DFT results

compound, symmetry, case, functional, frequency below which heat is carried in 100 nm grains (50%) [cm-1], frequency below which heat is carried in 100 nm grains (90%) [cm-1]
ZnNi3O7, "R-3, #148", temperature: 600 K, r2SCAN+U, 85, 275
uranium nitride chloride (UNCl), "P4/nmm, #129", temperature: 600 K, r²SCAN, 119, 467
CaSb4Te7, "P-3m1, #164", temperature: 300 K, r2SCAN+rVV10, 46, 115
Ca3P3N7, "P2/c, #13", temperature: 300 K, r²SCAN, 122, 593
LaCuTeS, "P21/c, #14", temperature: 600 K, r²SCAN, 41, 113
Zn2GeAs4, "Pnma, #62", temperature: 600 K, r²SCAN, 43, 95
Mg2PdF8, "C2/m, #12", temperature: 600 K, r²SCAN, 76, 258
CdI2-type silicon disulfide, "P-3m1, #164", temperature: 300 K, r2SCAN+rVV10, 158, 301